DFT results

Task: estimate the r2SCAN result for Sn substituting for Ga (site 5 of 7) in Ga7P3As3Sb (R3m) (1 in 21).
Answer: substitution energy 1.65 eV

Task: estimate the HSE06+D3(BJ) result for 1T-TiTe$_{2}$ (P$\bar{3}$m1).
Answer: density of states within about 0.4 eV of the Fermi level 0.316 states/eV per atom

Task: estimate the HSE06 result for a neutral vacant cadmium site (Vac$_{\mathrm{Cd}}$) (site 2 of 4) in Cd$_{5}$Hg$_{3}$Te$_{8}$ (P$\bar{4}$) (32 atoms per supercell).
Answer: calculated widest gap near the Fermi level 0.935 eV and calculated gap between filled and empty levels 0.000 eV

Task: estimate the LDA result for Hf$_{2}$RuAu$_{6}$(0 0 1) surface (C2/m) (thickness t = 12.4 Å) (remark: doubtful: it includes the strain energy of another functional's geometry).
Answer: surface energy 2.10 J/m2

Q: What does PBEsol give for Ir$_{7}$Rh$_{3}$ (C2/m)?
A: The density of states within about 0.2 eV of the Fermi level is 1.004 states/eV per atom.

Q: What does HSE12s give for Mg substituting for In in ScIr2In (Fm-3m) (1 in 8)?
A: The density of states within about 0.4 eV of the Fermi level is 0.103 states/eV per atom.

Q: What does r2SCAN give for carbon replacing arsenic (C$_{\mathrm{As}}$) (site 3 of 3) in Ga$_{2}$AlAs$_{3}$ (Cc) (1 out of 24)?
A: The calculated widest gap near the Fermi level is 1.338 eV and the calculated gap between filled and empty levels is 0.000 eV.

Task: estimate the SOGGA result for a neutral vacant potassium site (Vac$_{\mathrm{K}}$) (site 2 of 2) in K$_{4}$Hf$_{5}$O$_{12}$ (P$\bar{3}$m1) (42-atom supercell, elemental reference states) (remark: doubtful: it includes the strain energy of another functional's geometry).
Answer: formation energy 4.39 eV